formula & space group & theory & electronic density of states at the Fermi level N(E_F) [per eV per atom] \\
\hline
rhombohedral Ag6 Al3 Ga2 & #166 & DFT (r2SCAN) & 0.30 \\
orthorhombic In1 Mn2 O5 & #63 & r2SCAN+U & 0.10 \\
ThAg2 & P6/mmm & DFT (r2SCAN) & 0.46 \\
ZrTa2C2 & Immm & DFT (r2SCAN) & 0.29 \\
Sr2Rh5B4 & Fmmm & DFT (r2SCAN) & 0.41 \\
cubic Al1 Li1 Mg1 Pt1 & #216 & DFT (r2SCAN) & 0.31 \\
orthorhombic Ni1 Rh2 Zn8 & #71 & DFT (r2SCAN) & 0.31 \\
rhombohedral La3 Ni2 Zn7 & #166 & DFT (r2SCAN) & 0.46 \\
orthorhombic Cu2 Sn1 Te3 & #44 & r2SCAN+rVV10 & 0.067 \\
tetragonal As1 Co2 Ge1 Sr1 & #107 & DFT (r2SCAN) & 0.44 \\
hexagonal Ba1 Ir2 & #191 & DFT (r2SCAN) & 1.01 \\
Y2CrC2 & C2/m & DFT (r2SCAN) & 0.43 \\